Calculated properties

Calculations on orthorhombic Ca₄AgGeN₂ [Amm2] with rSCAN (remark: doubtful: it includes the strain energy of another functional's geometry) yield a formation energy from the elements of -0.8 eV per atom.
Calculations on monoclinic Hf₂Al₂C₃ [C2/m] with MACE-MPA-0 (machine-learned potential) yield a formation energy from the elements of -0.5 eV per atom.